Simulation summary

According to r2SCAN+rVV10, a single Mo adatom on Au-substituted Cu(111) (Au in 1/4 of the top layer) (remark: not checked against measurements; a lower route may have been missed; the added element's arrangement is assumed) has a barrier for exchange with a surface atom of 1.066 eV.